r2SCAN+D3(BJ) run on white tin (Sn), -0.5% (110) biaxial strain finished: density of states within about 0.2 eV of the Fermi level = 0.430 states/eV per atom, mean Fermi velocity = 13.60 10⁵ m/s
r2SCAN run on Zr3Nb3C4 (space group P3m1) finished: density of states within about 0.2 eV of the Fermi level = 0.595 states/eV per atom
LDA run on Ba2CuS3 (space group P-6) finished: density of states within about 0.2 eV of the Fermi level = 0.999 states/eV per atom, largest spin moment on one atom = 0.000 μB
PBEsol run on Hf3CN2 (space group P-3m1), -1.6% biaxial strain in the (0001) plane finished: density of states within about 0.2 eV of the Fermi level = 0.266 states/eV per atom